{"compound": "CrPt", "space_group": "P4/mmm", "system": "-3% [001] uniaxial strain", "method": "DFT (LDA)", "calculated energy gap [eV]": 0.00}
{"compound": "Pd7Cu", "space_group": "Fm-3m", "method": "DFT-HSE06", "calculated energy gap [eV]": 0.00}